DFT results

At the PET-MAD-S 1.6 (machine-learned potential) level, monoclinic AuF6GaNa2 (C2/m) shows a lowest optical phonon frequency at Γ (imaginary shown as negative) of 65.30 cm^-1. According to PET-OMAD-S+D3(BJ) (machine-learned potential), monoclinic C2H8IN (C2/m) has a lowest optical phonon frequency at Γ (imaginary shown as negative) of 44.79 cm^-1. At the MACE-MPA-0 (machine-learned potential) level, monoclinic Fe4Si3Zr5 (C2) shows a lowest optical phonon frequency at Γ (imaginary shown as negative) of -85.19 cm^-1. According to PET-OMAD-S (machine-learned potential), tetragonal AsIn7Sb6 (I-4m2) has a lowest optical phonon frequency at Γ (imaginary shown as negative) of 28.81 cm^-1. At the MACE-MPA-0 (machine-learned potential) level, cubic AlNi4U (F-43m) ((001) in-plane biaxial strain of +3%) shows a lowest optical phonon frequency at Γ (imaginary shown as negative) of 39.03 cm^-1. According to SevenNet-l3i5 (machine-learned potential), Cs4NaLiB2P4 (Cm) has a lowest optical phonon frequency at Γ (imaginary shown as negative) of 26.19 cm^-1. At the DFT-PBEsol level, CaPdAgSi2 (I-4m2) shows a lowest optical phonon frequency at Γ (imaginary shown as negative) of 108.3 cm^-1. According to PET-OMat-S (machine-learned potential), tetragonal Al5CoNbTi3 (P4mm) has a lowest optical phonon frequency at Γ (imaginary shown as negative) of 75.79 cm^-1. According to PET-OMat-S (machine-learned potential), TiNbNiAl5 (P2) has a lowest optical phonon frequency at Γ (imaginary shown as negative) of 93.07 cm^-1. According to PET-OMAD-S (machine-learned potential), tetragonal AgHfV (P4/nmm) has a lowest optical phonon frequency at Γ (imaginary shown as negative) of 60.06 cm^-1. At the MACE-MPA-0 (machine-learned potential) level, Ca4Sn3O10 (I4/mmm) shows a lowest optical phonon frequency at Γ (imaginary shown as negative) of -135.6 cm^-1. According to PET-OMat-S (machine-learned potential), Ba2SrRuO6 (Fm-3m) has a lowest optical phonon frequency at Γ (imaginary shown as negative) of -97.16 cm^-1. At the PET-OMAD-S (machine-learned potential) level, tetragonal Ag3RhSc4 (P4/mmm) shows a lowest optical phonon frequency at Γ (imaginary shown as negative) of 60.73 cm^-1. At the optB88-vdW level, cubic Cu4RhTa (F-43m) shows a lowest optical phonon frequency at Γ (imaginary shown as negative) of 99.89 cm^-1. According to MACE-MPA-0 (machine-learned potential), orthorhombic Al2Co3PtRh2 (Pmmm) has a lowest optical phonon frequency at Γ (imaginary shown as negative) of 73.09 cm^-1. According to rev-vdW-DF2, hexagonal As4N3O6Rb (P6/mmm) has a lowest optical phonon frequency at Γ (imaginary shown as negative) of 34.46 cm^-1, a strong-absorption onset (α = 10 μm⁻¹) of 3.716 eV, a reflectance at 589 nm of 13.14 %, a refractive index at 589 nm of 2.137, an extinction coefficient at 589 nm of 0.000 and a refractive index at 193 nm of 1.844. At the DFT-PBEsol level, monoclinic Co4Pd3Pt2 (C2/m) shows a lowest optical phonon frequency at Γ (imaginary shown as negative) of 107.1 cm^-1. According to EAM (force field), tetragonal Co8Ta (I4/mmm) has a lowest optical phonon frequency at Γ (imaginary shown as negative) of 130.2 cm^-1. At the GAM level, Zr4W (I4/m) shows a lowest optical phonon frequency at Γ (imaginary shown as negative) of 86.18 cm^-1. According to MACE-MPA-0 (machine-learned potential), cubic FeMnVZn (F-43m) has a lowest optical phonon frequency at Γ (imaginary shown as negative) of 189.8 cm^-1. According to SevenNet-0 (machine-learned potential), cubic Ag7Pb (Fm-3m) has a lowest optical phonon frequency at Γ (imaginary shown as negative) of 46.43 cm^-1. According to DFT-HSE06, hexagonal Al3Ga2Li3Pd (P-62m) has a lowest optical phonon frequency at Γ (imaginary shown as negative) of 66.58 cm^-1. According to PET-OMat-S (machine-learned potential), tetragonal MgPbSeTe (P4mm) has a lowest optical phonon frequency at Γ (imaginary shown as negative) of -100.2 cm^-1. At the PET-MAD-S 1.6 (machine-learned potential) level, triclinic BGaMgSSe2Te (P1) shows a lowest optical phonon frequency at Γ (imaginary shown as negative) of 70.85 cm^-1. According to DFT-r2SCAN, tetragonal NiRhTa4 (I422) has a lowest optical phonon frequency at Γ (imaginary shown as negative) of 85.54 cm^-1. At the DFT-r2SCAN level, InV4NiSe8 (F-43m) (remark: doubtful) shows a lowest optical phonon frequency at Γ (imaginary shown as negative) of -108.0 cm^-1. At the EAM (force field) level, rhombohedral Co3CuTaTi (R3m) shows a lowest optical phonon frequency at Γ (imaginary shown as negative) of 59.76 cm^-1. According to DFT-PBEsol, tetragonal AsLaPt5 (P4/mmm) has a lowest optical phonon frequency at Γ (imaginary shown as negative) of 71.95 cm^-1. According to DFT-HSE06, tetragonal Al4RuTi3 (P4/mmm) has a lowest optical phonon frequency at Γ (imaginary shown as negative) of 46.87 cm^-1. According to PET-OMat-S (machine-learned potential), cubic Cr6NiPt (Pm-3) has a lowest optical phonon frequency at Γ (imaginary shown as negative) of 101.6 cm^-1. According to SevenNet-0 (machine-learned potential), tetragonal Fe3MnS4 (P-42m) has a lowest optical phonon frequency at Γ (imaginary shown as negative) of 99.92 cm^-1. At the DFT-PBEsol level, tetragonal Co2Fe9Pd (P4/mmm) shows a lowest optical phonon frequency at Γ (imaginary shown as negative) of 134.3 cm^-1.